First-principles data

DFT-PBE gives RuRhCo2 (Cm) (+1% biaxial strain in the (010) plane) a longest distance from Co to its first shell of neighbours of 2.669 Å and a strain normal to the (010) plane of -0.737 %.

DFT-PBEsol predicts that CoPt3Cu3 (Imm2, No. 44) (biaxially strained by +1.5% in the (001) plane) has a longest distance from Co to its first shell of neighbours of 2.704 Å and a strain normal to the (001) plane of -1.606 %.

DFT-PBEsol gives CoNiGeSi (P21) (-1% biaxial strain in the (001) plane) a longest distance from Co to its first shell of neighbours of 2.871 Å and a strain normal to the (001) plane of 1.147 %.

DFT-PBEsol gives Co2Ni2SiGe3 (Pm, No. 6) (biaxially strained by +0.8% in the (001) plane) a longest distance from Co to its first shell of neighbours of 2.826 Å and a strain normal to the (001) plane of -0.822 %.

DFT-PBE predicts that Co3NiSi8 (C2/m, No. 12) (biaxially strained by +0.8% in the (100) plane) has a longest distance from Co to its first shell of neighbours of 2.338 Å and a strain normal to the (100) plane of -0.584 %.

DFT-PBE predicts that Co4Pd (Cmcm, No. 63) (-1.5% [100] uniaxial strain) has a longest distance from Co to its first shell of neighbours of 2.900 Å and a mean transverse strain of 0.474 %.

DFT-PBE predicts that CoRu3Si4 (Pm) (-1.5% uniaxial strain along [100]) has a longest distance from Co to its first shell of neighbours of 2.425 Å and a mean transverse strain of 0.525 %.

DFT-PBEsol gives Ru2RhCo (Pmm2) (+1% biaxial strain in the (001) plane) a longest distance from Co to its first shell of neighbours of 2.692 Å and a strain normal to the (001) plane of -0.672 %.

DFT-PBEsol gives CoB (cobalt monoboride) (Pnma, No. 62) (biaxially strained by -0.75% in the (001) plane) a longest distance from Co to its first shell of neighbours of 2.107 Å and a strain normal to the (001) plane of 0.641 %.

DFT-PBEsol predicts that CoPd (Cmmm, No. 65) (+1% [001] uniaxial strain) has a longest distance from Co to its first shell of neighbours of 2.629 Å and a mean transverse strain of -0.383 %.

DFT-PBEsol predicts that Co4B3 (C2/c, No. 15) (external pressure of 2.5 GPa) has a longest distance from Co to its first shell of neighbours of 2.224 Å and a change in volume of -0.868 %.

DFT-PBEsol gives RuCo2NiSi8 (P2/m, No. 10) (biaxially strained by -0.5% in the (001) plane) a longest distance from Co to its first shell of neighbours of 2.325 Å and a strain normal to the (001) plane of 0.542 %.

DFT (r2SCAN) gives RuCo3NiSi10 (Imm2, No. 44) (biaxially strained by +3% in the (001) plane) a longest distance from Co to its first shell of neighbours of 2.347 Å and a strain normal to the (001) plane of -3.406 %.

DFT-PBEsol gives WMoRu2Co4 (Amm2, No. 38) (biaxially strained by +1% in the (001) plane) a longest distance from Co to its first shell of neighbours of 2.665 Å and a strain normal to the (001) plane of -0.684 %.

DFT-PBE predicts that Co3Ir (Pmm2, No. 25) (biaxially strained by +3% in the (001) plane) has a longest distance from Co to its first shell of neighbours of 2.688 Å and a strain normal to the (001) plane of -2.094 %.

DFT-PBEsol gives FeCoNi2 (Pmma, No. 51) (biaxially strained by +0.8% in the (001) plane) a longest distance from Co to its first shell of neighbours of 2.480 Å and a strain normal to the (001) plane of -0.518 %.

DFT-PBE gives Fe2Co3Pt (Cmmm, No. 65) a longest distance from Co to its first shell of neighbours of 3.031 Å.

DFT (r2SCAN) predicts that Co4NiSi10 (Immm, No. 71) (biaxially strained by +0.8% in the (001) plane) has a longest distance from Co to its first shell of neighbours of 2.318 Å and a strain normal to the (001) plane of -0.718 %.

DFT-PBEsol predicts that Mn2CoNi (P2/m) (-1.2% biaxial strain in the (001) plane) has a longest distance from Co to its first shell of neighbours of 2.445 Å and a strain normal to the (001) plane of 0.578 %.

DFT-PBE predicts that Co2Pd3Ni3Ge8 (Pm, No. 6) (biaxially strained by -0.8% in the (100) plane) has a longest distance from Co to its first shell of neighbours of 2.952 Å and a strain normal to the (100) plane of 0.848 %.

DFT-PBEsol gives FeCoPtNi (Pmmm) (+2% uniaxial strain along [010]) a longest distance from Co to its first shell of neighbours of 2.596 Å and a mean transverse strain of -0.731 %.

DFT (LDA) gives CaCo2O4 (Cmcm, No. 63) (biaxially strained by -0.75% in the (001) plane) a longest distance from Co to its first shell of neighbours of 2.041 Å and a strain normal to the (001) plane of 0.689 %.

DFT-PBEsol gives Fe3CoS2Se2 (Pm) (-3% uniaxial strain along [100]) a longest distance from Co to its first shell of neighbours of 2.535 Å and a mean transverse strain of 0.850 %.

DFT-PBEsol gives arsenopyrite-type cobalt diantimonide (+2.4% [100] uniaxial strain) a longest distance from Co to its first shell of neighbours of 2.587 Å and a mean transverse strain of -0.639 %.